Calculated properties

Calculations on Si_Co^0 in SrCoSi [P4/nmm, No. 129] (24-atom supercell, referenced to the pure elements) with r2SCAN meta-GGA yield an E_f of 1.03 eV. With GGA-PBEsol, we obtain for W_Mo^0 (site 4 of 4) in TaW5Mo3 [P-1, No. 2] (36-atom supercell, referenced to the pure elements) an E_f of 0.03 eV. Calculations on a neutral O interstitial in Zr3SSe5 [P3m1] (36-atom cell, from the pure elements) with SevenNet-l3i5+D3(BJ) (machine-learned potential) yield an E_f of -1.63 eV. Calculations on H_i^0 in Ti2VO6 [P4_2/mnm, No. 136] (36-atom supercell, referenced to the pure elements) with DFT-LDA (remark: doubtful: it includes the strain energy of another functional's geometry) yield an E_f of 0.71 eV. With GGA-PBEsol, we obtain for a neutral P vacancy in La6RhP2S3 [C2/m] (36-atom cell, from the pure elements) an E_f of 3.80 eV. Calculations on a neutral Ge vacancy in CuCrGeS4 [C2/m] (28-atom cell, from the pure elements) with r2SCAN meta-GGA yield an E_f of 3.62 eV. With HSE06 hybrid DFT, we obtain for V_Sn^0 in SnGe5Se5Te [P3m1, No. 156] (48-atom supercell, referenced to the pure elements) (remark: doubtful: it includes the strain energy of another functional's geometry) an E_f of 0.07 eV. Calculations on Ar_i^0 in Cs3RbAg2Bi2 [Pm, No. 6] (32-atom supercell, referenced to the pure elements) with GGA-PBEsol yield an E_f of 0.81 eV. With r2SCAN+SOC, we obtain for H_i^0 in SrAg4In8 [C2/m, No. 12] (26-atom supercell, referenced to the pure elements) (remark: doubtful: it includes the strain energy of another functional's geometry) an E_f of 0.76 eV. With WC, we obtain for a neutral S-on-Se antisite in a sheet of Pt2S3Se (36-atom cell, from the pure elements) (remark: doubtful: it includes the strain energy of another functional's geometry) an E_f of -0.24 eV. Calculations on a neutral Se interstitial in TiMo3Se5Te3 [P1] (24-atom cell, from the pure elements) with rVV10 yield an E_f of 1.82 eV. With r2SCAN meta-GGA, we obtain for a neutral In vacancy (12-fold site) in ZrIrIn5 [P4/mmm] (28-atom cell, from the pure elements) an E_f of 0.36 eV.